According to PBE, Sb substituting for Si in α-cristobalite SiO2 [P41212] (25% Sb) has a net spin magnetic moment per cell of 1 μB and a maximum site-projected spin moment of 0.209 μB.
At the LDA level, a neutral Se-on-Bi antisite (site 1 of 4) in Bi4Se3Te3 [Cm] (30-atom cell) (remark: doubtful) shows a net spin magnetic moment per cell of 0.231 μB and a maximum site-projected spin moment of 0.038 μB.
At the PBE level, a neutral O vacancy defect (Vac_O) (6-fold site) in Ba2CaMoO6 [I4/m] (30-atom supercell) (remark: doubtful: the moment doesn't fit the electron count, so bands are partly filled on this k-mesh) shows a net spin magnetic moment per cell of 1.861 μB and a maximum site-projected spin moment of 0.257 μB.
According to revTPSS, a neutral N vacancy defect (Vac_N) (next to 1 Ge and 2 Zr) in Zr3Ge3N8 [R3] (28-atom supercell) has a net spin magnetic moment per cell of 0.997 μB and a maximum site-projected spin moment of 0.223 μB.
According to mBJ, a Sb atom occupying a Pb lattice site (Sb_Pb) in PbSi2N4 [I-42d] (substituted fraction x = 1/4) (remark: doubtful) has a net spin magnetic moment per cell of 0.926 μB.
According to PBE, neutral interstitial Ga (Ga_i) in Cu2ScGaO4 [P-3m1] (32-atom supercell) (remark: doubtful) has a net spin magnetic moment per cell of 0.122 μB and a maximum site-projected spin moment of 0.020 μB.
According to PBEsol, S substituting for Cl in matlockite-type SrFCl [P4/nmm] (1 in 8) has a net spin magnetic moment per cell of 0.998 μB and a maximum site-projected spin moment of 0.480 μB.
According to PBEsol, a Ni atom occupying an Au lattice site (Ni_Au) in LaAuO2 [R-3m] (25% Ni-doped) has a net spin magnetic moment per cell of 1 μB and a maximum site-projected spin moment of 0.830 μB.
According to r²SCAN, a neutral As vacancy (site 2 of 4) in In4AlPAs4 [Cm] (30-atom cell) (remark: doubtful) has a net spin magnetic moment per cell of 0.111 μB and a maximum site-projected spin moment of 0.017 μB.
According to PBEsol, a neutral Mg vacancy defect (Vac_Mg) in wurtzite MgO [P6_3mc] (36-atom supercell) has a net spin magnetic moment per cell of 2 μB and a maximum site-projected spin moment of 0.414 μB.
According to PBEsol, V substituting for W (site 1 of 2) in monoclinic WO3 [P21/c] (1 in 8) (remark: doubtful) has a net spin magnetic moment per cell of 0.333 μB and a maximum site-projected spin moment of 0.065 μB.
According to PBEsol+U, Mo substituting for Nb in sulvanite Cu3NbSe4 [P-43m] (1 in 4) has a net spin magnetic moment per cell of 0.998 μB and a maximum site-projected spin moment of 0.597 μB.
According to RPBE, a neutral Sr vacancy in Sr2ZrSnO6 [I4/m] (30-atom cell) has a net spin magnetic moment per cell of 2 μB and a maximum site-projected spin moment of 0.182 μB.
At the PBEsol level, a Pb atom occupying a Bi lattice site (Pb_Bi) in a sheet of BiSbSTe2 (substituted fraction x = 1/4) (remark: doubtful: the moment doesn't fit the electron count, so bands are partly filled on this k-mesh) shows a net spin magnetic moment per cell of 0.535 μB and a maximum site-projected spin moment of 0.090 μB.
At the PBE level, a neutral O vacancy defect (Vac_O) (site 4 of 5) in a sheet of Nb2O5 (28-atom supercell) (remark: doubtful: the moment doesn't fit the electron count, so bands are partly filled on this k-mesh) shows a net spin magnetic moment per cell of 1.556 μB and a maximum site-projected spin moment of 0.986 μB.
According to MS2, a neutral Al vacancy defect (Vac_Al) (site 4 of 4) in Al4N3P [Pm] (biaxial ε_∥ = +1.5%, (001) plane in the ordered lattice's basis, cell size 32 atoms) has a net spin magnetic moment per cell of 1 μB and a maximum site-projected spin moment of 0.213 μB.